When the point defect Pd_{Hf} in polar orthorhombic hafnia in Pca21 is calculated with r2SCAN (remark: this charge state isn't settled), the distance from the Pd atom to its nearest neighbour, O (charge +2) is 1.94 Å and the displacement of the Pd atom from the lattice site (charge +2) is 0.50 Å. When the point defect Pd_{Al} in normal spinel magnesium aluminum oxide is calculated with r2SCAN, the distance from the Pd atom to its nearest neighbour, O (charge -3) is 2.09 Å and the displacement of the Pd atom from the lattice site (charge -3) is 0.92 Å. When interstitial Pd in α-quartz GeO2 in P3121 is calculated with r2SCAN (remark: this charge state isn't settled), the distance from the Pd atom to its nearest neighbour, O (charge +2) is 2.08 Å.